Within the Boltzmann equation for a metal (r2SCAN, scaled by Ziman's formula, with PBEsol's spin-orbit correction), Nb3Au2 (I4/mmm) is found to have an electron-phonon resistivity at 77 K in the Ziman approximation of 4.96 micro-ohm cm.
Within the Boltzmann equation for a metal (r2SCAN, scaled by Ziman's formula, with PBEsol's spin-orbit correction), ordered Ta2Se0.5S0.5 (P4mm) is found to have an electron-phonon resistivity at 77 K in the Ziman approximation of 23.07 micro-ohm cm.